Simulation summary

RPBE run on ordered Hf0.5Zr0.25Ti0.25Si (space group #25) finished: mean density of states in a window of roughly ±0.2 eV centred on EF = 0.421 states/eV per atom
PBE run on Ni3Cu3Sn2 (space group #25), -1.2% biaxial strain in the (001) plane finished: mean density of states in a window of roughly ±0.2 eV centred on EF = 0.506 states/eV per atom